BaZnOS (Pca21), Vac(Ba)^0, relative to the pure elements, supercell of 32 atoms by r2SCAN => formation energy E_f 7.5 eV
orthorhombic antiperovskite Sr3SiO, (001) facet, film 10.6 angstroms in thickness by r2SCAN+D4 => surface formation energy 0.7 J/m2